Calculated properties

NaNbS2 (space group P63/mmc) was studied in r2SCAN, where its shear modulus equals 54 GPa and its Young's modulus equals 133 GPa.